DFT results

[DFT (PBEsol)] SiC (silicon carbide) (P3m1), (11-20) face, 4.6 Å thick layer (remark: doubtful: it includes the strain energy of another functional's geometry): surface energy per unit area = 2.72 J/m^2 [expt.: SiC (phase not stated): mean surface energy 2.8 J/m² (ceramic)]
[DFT (PBE)] rock-salt NaF (Fm-3m), (001) surface, 11.7 Å film: surface energy per unit area = 0.26 J/m^2